First-principles data

- [MoO$_2$(C$_2$H$_3$O$_2$)(C$_2$H$_4$O$_2$)(OH)(H$_2$O)] dissolved in water, octahedral, singlet, ligand bound by 2 carboxyl O, protonated at carboxyl O; ligand, in any protonation state: acetate: B3LYP-D4/C-PCM with 12 explicit outer waters mean coordination bond length ⟨Mo–O(carboxyl)⟩ 2.215 Å, mean Mo=O distance 1.699 Å, average molybdenum–hydroxide bond distance 1.914 Å, average molybdenum–water bond length 2.274 Å, no. of H-bonds donated to outer H₂O 3, hydrogen-bond number N$_{HB}$ (donor: outer waters, acceptor: solute) 5
- aqueous [MoO3(C2O4)(H2O)]²⁻, octahedral, singlet, ligand bound by 2 carboxyl O; ligand, in any protonation state: oxalate: B3LYP-D4/C-PCM with 12 explicit outer waters mean coordination bond length ⟨Mo–O(carboxyl)⟩ 2.189 Å, mean Mo=O distance 1.747 Å, average molybdenum–water bond length 2.382 Å, no. of H-bonds donated to outer H₂O 2, hydrogen-bond number N$_{HB}$ (donor: outer waters, acceptor: solute) 8